Computed values

Formula, Functional, Remark, Base-10 logarithm of the compensating charge per cubic centimeter
"crystal of WS2 with tantalum doping of 10^20.7 per cm³, thermally annealed at 425 °C following 600 °C growth at anion share 0.85 under hydrogen at 10^−3.5 bar", VASP (PBEsol), "hydrogen from H2 or its compound with the anion, whichever gives it the lower chemical potential; an upper limit", 12
"zinc-doped GaAs with a dopant concentration of 10^18 cm⁻³, grown at 650 °C and anion share 0.5", our DFT code (r2SCAN), an upper limit, 12
"cadmium-doped GaP with a dopant concentration of 10^17 cm⁻³, grown at 900 °C and anion share 0", VASP (PBEsol), an upper limit, 12
10^20.28 cm⁻³ Ga-doped germanium grown at a temperature of 840 °C, our DFT code (r2SCAN), an upper limit, 12